Simulation summary

| Compound | Symmetry | System | Method | Remark | Result |
|---|---|---|---|---|---|
| Ag2HgSnSeS3 | P1 | - | a search for surface states (r2SCAN) | a learned potential puts a cut that couldn't be used 0.12 J/m² lower; a narrow gap among heavy atoms, without spin-orbit coupling | calculated energy range of the band gap covered by surface states 0.09 eV; calculated band gap narrowing due to occupied surface states 0.09 eV; calculated in-gap extent of unoccupied surface states below the bulk CBM 0.00 eV |
| CuAu-ordered GaAlAs2 | P-4m2 | - | a search for surface states (r2SCAN+rVV10) | may differ on a face or cut of like energy | calculated energy range of the band gap covered by surface states 0.28 eV; calculated band gap narrowing due to occupied surface states 0.00 eV; calculated in-gap extent of unoccupied surface states below the bulk CBM 0.28 eV |
| Ag2CdSnSe2S2 | Pc | - | a search for surface states (r2SCAN+rVV10) | - | calculated energy range of the band gap covered by surface states 0.04 eV; calculated band gap narrowing due to occupied surface states 0.04 eV; calculated in-gap extent of unoccupied surface states below the bulk CBM 0.00 eV |
| ZnIn2SnO6 (zinc indium tin oxide) | R3 | - | a search for surface states (r2SCAN) | may differ on a face or cut of like energy; a learned potential puts a cut that couldn't be used 0.26 J/m² lower | calculated energy range of the band gap covered by surface states 0.85 eV; calculated band gap narrowing due to occupied surface states 0.85 eV |
| SrCaGe (strontium calcium germanide) | Pnma | face: (1 0 0) | a search for surface states (r2SCAN) | - | calculated energy range of the band gap covered by surface states 0.13 eV; calculated band gap narrowing due to occupied surface states 0.02 eV; calculated in-gap extent of unoccupied surface states below the bulk CBM 0.11 eV |
| AgZnInSe3 | C2221 | - | a search for surface states (r2SCAN) | may differ on a face or cut of like energy | calculated energy range of the band gap covered by surface states 0.00 eV; calculated band gap narrowing due to occupied surface states 0.00 eV; calculated in-gap extent of unoccupied surface states below the bulk CBM 0.00 eV |
| half-Heusler NbRuSb | F-43m | face: (1 1 0) | a search for surface states (r2SCAN) | - | calculated energy range of the band gap covered by surface states 0.43 eV; calculated band gap narrowing due to occupied surface states 0.11 eV; calculated in-gap extent of unoccupied surface states below the bulk CBM 0.32 eV |
| LN-type ZnTiO3 | - | face: (1 1 0), atoms: as cut | a search for surface states (r2SCAN) | - | calculated energy range of the band gap covered by surface states 1.21 eV; calculated band gap narrowing due to occupied surface states 0.87 eV; calculated in-gap extent of unoccupied surface states below the bulk CBM 0.34 eV |